Formula & Space group & Functional & Tuned short-range Fock exchange fraction α [%] & Position variance ⟨r²⟩ − ⟨r⟩² of the tuning Wannier function [Å²] \\
\hline
SrCaSi$_{2}$N$_{4}$ & P2$_{1}$ & an optimally tuned hybrid (PBE-based) & 24.0 & 3.10 \\
K2SnGeF6 & Pm & an optimally tuned hybrid (PBE-based) & 46.8 & 4.50 \\
KAuCl3 & #12 & an optimally tuned hybrid (PBE-based) & 34.4 & 3.24 \\
RbAgO$_{2}$ & Cmcm & an optimally tuned hybrid (PBE-based) & 17.7 & 1.04 \\
CsYZnTe$_{3}$ & R3m & an optimally tuned hybrid (PBE-based) & 37.0 & 3.42 \\
Li$_{2}$WO$_{4}$·H$_{2}$O & P2$_{1}$ & an optimally tuned hybrid (PBE-based) & 28.4 & 1.04 \\
Li$_{2}$Ba$_{2}$WO$_{6}$ & R$\bar{3}$m & an optimally tuned hybrid (PBE-based) & 23.1 & 3.21 \\
CsK$_{2}$Sb & Fm$\bar{3}$m & an optimally tuned hybrid (PBE-based) & 31.6 & 4.82 \\
BaCd$_{2}$P$_{2}$ & P$\bar{3}$m1 & an optimally tuned hybrid (PBE-based) & 18.7 & 4.05 \\
InBr & Cmcm & an optimally tuned hybrid (PBE-based) & 38.6 & 2.77 \\
Ruddlesden-Popper Ba$_{2}$PbO$_{4}$ & - & an optimally tuned hybrid (PBE-based) & 18.6 & 1.41 \\
demicheleite-(Br) (BiSBr) & Pnma & an optimally tuned hybrid (PBE-based) & 20.5 & 3.68 \\
Tl$_{2}$HgSnSe$_{4}$ & I$\bar{4}$2m & an optimally tuned hybrid (PBE-based) & 24.7 & 3.12 \\
Ba2ThP2S & P-3m1 & an optimally tuned hybrid (PBE-based) & 19.2 & 3.88 \\
double perovskite Ba2YSbO6 & Fm-3m & an optimally tuned hybrid (PBE-based) & 25.0 & 1.27 \\
chalcopyrite AgAlS$_{2}$ & - & an optimally tuned hybrid (PBE-based) & 32.2 & 2.02 \\